{"formula": "N8 O6 P6 Sr3", "sg": "P-3, No. 147", "case": "oxygen-site vacancy (V_O), μ_i fixed by the host's decomposition phases", "xc": "r2SCAN with HSE06 band edges", "remark": "further charges may be stable", "formation energy at the VBM for charge state +2 [eV]": -0.71, "formation energy at the VBM for charge state +1 [eV]": -0.09, "formation energy at the VBM for charge state 0 [eV]": 1.10}
{"formula": "Cd3ZnTe4", "sg": "P-43m", "case": "V on Zn's site, in the growth that favours it most", "xc": "r2SCAN+rVV10 with HSE06 band edges", "formation energy at the VBM for charge state +2 [eV]": 0.75, "formation energy at the VBM for charge state +1 [eV]": 0.22, "formation energy at the VBM for charge state 0 [eV]": 1.07, "formation energy at the VBM for charge state -1 [eV]": 3.25}